crystal & space group & lab value & functional & calculated bandgap energy [eV] \\
\hline
AlSiTe & R-3m & - & DFT-r2SCAN & 1.32 \\
La2Zn5In & Amm2 & - & DFT-r2SCAN & 0.00 \\
rock-salt CeN & - & band gap 0 eV (a metal, no gap) & DFT-r2SCAN & 0.00 \\
ordered Mg$_{0.8}$Hg$_{0.2}$S & R3m & - & DFT-HSE06 & 2.29 \\